Sr12HgCo5Si12O42 (P1)
functional: r2SCANh
formation energy per atom: -2.95 eV atom⁻¹

cadmium beryllium sulfide Cd4BeS5 (I-4)
functional: r2SCAN
formation energy per atom: -0.87 eV atom⁻¹

intermetallic Pt2NiSn (I4/mmm)
functional: LDA
formation energy per atom: -0.32 eV atom⁻¹

intermetallic MnIr2 (I41/amd)
functional: r2SCAN
formation energy per atom: -0.29 eV atom⁻¹

calcium gallium iridium oxide Ca7GaIr16O48 (Cm)
functional: r2SCAN
formation energy per atom: -1.34 eV atom⁻¹

RbAgSb2 (Cmcm), no spin
functional: r2SCAN+rVV10
formation energy per atom: -0.24 eV atom⁻¹

intermetallic SmRhIn (P-62m)
functional: r2SCAN
formation energy per atom: -0.82 eV atom⁻¹

Ni15ZnSi24 (P3m1)
functional: r2SCAN
formation energy per atom: -0.34 eV atom⁻¹

silver titanium oxide Ag2TiO3 (C2/c)
functional: r2SCAN
formation energy per atom: -1.73 eV atom⁻¹

cobalt nickel silicide CoNi3Si8 (Pm-3m)
functional: r2SCAN
formation energy per atom: -0.41 eV atom⁻¹

Sr23Hf4GeO32 (Cmmm), no spin
functional: r2SCAN
formation energy per atom: -3.09 eV atom⁻¹

yttrium gallium arsenide Y2GaAs (Cmcm)
functional: r2SCAN
formation energy per atom: -1.27 eV atom⁻¹

lead zirconium oxide PbZrO4 (Pnc2)
functional: r2SCAN
formation energy per atom: -2.31 eV atom⁻¹

sodium strontium niobium oxide NaSr3NbO6 (R-3c)
functional: r2SCAN+rVV10
formation energy per atom: -3.03 eV atom⁻¹

Ho2WO6 (P2/c)
functional: r2SCAN
formation energy per atom: -3.36 eV atom⁻¹

actinium aluminum sulfide Ac3AlS6 (Cmc21)
functional: r2SCAN+rVV10
formation energy per atom: -2.25 eV atom⁻¹

Ca2ThHf6O16 (R-3)
functional: r2SCAN
formation energy per atom: -3.75 eV atom⁻¹

double perovskite Ba2MgMoO6
functional: r2SCAN+U
formation energy per atom: -2.87 eV atom⁻¹

MnCoP (Pnma)
functional: r2SCAN
formation energy per atom: -0.64 eV atom⁻¹

Sb2TeSe2 (R3m)
functional: r2SCAN+rVV10
formation energy per atom: -0.23 eV atom⁻¹

calcium aluminum selenide CaAl2Se4 (Cccm)
functional: r2SCAN
formation energy per atom: -1.40 eV atom⁻¹

Sc2(SeO3)3 (P63/m)
functional: r2SCAN
formation energy per atom: -1.94 eV atom⁻¹
experimental value: Sc2(SeO3)3 (amorphous): formation enthalpy = -660.91 kcal/mol, or -2.0471 eV/atom (298 K, solution calorimetry)

barium scandium bismuth oxide BaSc2Bi2O (P4/mmm)
functional: r2SCAN
formation energy per atom: -1.75 eV atom⁻¹

Sr3P3N7 (P2/c)
functional: r2SCAN
formation energy per atom: -1.17 eV atom⁻¹